DFT results

1. conversion of gaseous CoH(PF$_3$)$_4$ + 2 SiCl$_4$ + 7/2 H$_2$ into solid CoSi$_2$ and gaseous 4 PF$_3$ + 8 HCl: ωB97M(2) with measured sublimation enthalpies and rev-vdW-DF2's formation energy of the solid (remark: the same calculation in ωB97M-V missed its lab check) reaction enthalpy at 298 K 8.56 eV
2. Re single atom + V_Se(top) in free-standing 1H-MoSe$_2$ monolayer, relaxed adsorption geometry, approach from above: r2SCAN+rVV10 Bader charge of Re 0.08 e, Hirshfeld moment of Re 2.55 μB, net spin moment 3 μB, shortest Re-Mo distance 2.59 Å